Crystal; Symmetry; Case; Method; Remark; Result; observed
MgC2; I4/mmm; (001) surface, 14.1 Å film; SCAN; -; calculated band gap 2.61 eV; -
In4PAs2Sb; Amm2; neutral Sb-on-P antisite, 32-atom cell, from the pure elements; PBEsol+D3; doubtful: it includes the strain energy of another functional's geometry; formation energy -0.12 eV; -
GeP; C2/m, No. 12; isolated sheet, 2L; PBE+D3(BJ); -; ionization energy 4.92 eV; -
CW; Cmcm, No. 63; -; PBEsol; -; "lattice constant a 3.023 Å; lattice constant b 9.784 Å; lattice constant c 2.968 Å; density 14.81 g/cm³; mean distance to the nearest neighbour 2.125 Å; shortest distance between two atoms 2.125 Å"; CW (hexagonal, P-6m2): density 15.8 g/cm³ (X-ray density)
SSe7Sn4; R3m, No. 160; -; PBE; doubtful: it includes the strain energy of another functional's geometry; formation energy -0.28 eV per atom; -
CNTi2; R-3m, No. 166; Zr incorporated on the Ti sublattice, substituted fraction x = 1/14; PBE; -; substitution energy 0.44 eV; -
orthorhombic NiSi (100) surface; Pnma, No. 62; 5.1 Å thick film; PBE; -; work function 4.71 eV; NiSi (Pnma): work function 4.82 eV
Cd3S2Se2Zn (11-20) surface; R3m, No. 160; 10.3 Å thick film; PBEsol; -; electron affinity 4.32 eV; -
C2MoW (11-20) surface; P-6m2, No. 187; 4.3 Å thick film; PBEsol; -; surface energy 4.00 J/m²; -
Ge7Si; Amm2, No. 38; B incorporated on the Ge sublattice (site 2 of 5), substituted fraction x = 1/28; vdW-DF-cx; doubtful: it includes the strain energy of another functional's geometry; substitution energy 0.75 eV; -
AlAs3In4Sb2; Cm, No. 8; -; PBEsol; -; "density 5.393 g/cm³; mean distance to the nearest neighbour 2.609 Å; lattice constant a 14.45 Å; lattice constant b 4.375 Å; lattice constant c 10.71 Å; β of the conventional cell 119.7 °"; -
rutile O2V (100) surface; -; 4.5 Å thick film; PBE; -; surface energy 0.72 J/m²; -